Crystal	Space group	Case	Functional	Remark	Result
Nb₂TiHfC₂N₂	No. 156	-	PBE	-	mean density of states in a window of roughly ±0.2 eV centred on EF 0.235 states/eV per atom
orthorhombic tridymite (silica)	No. 20	+3% uniaxial strain along [010], other dimensions held	PBE	doubtful	mh* (harmonic average over directions) 2.608 m_e
AlBN2	R3m	-2% biaxial strain in the (0001) plane	SevenNet-l3i5 (machine-learned potential)	-	lowest ω_opt(Γ) (< 0 if imaginary) 277.0 cm^-1
Sn₂TiSiO₈	No. 156	at 4 GPa	HSEsol	-	computed minimum direct energy gap 5.153 eV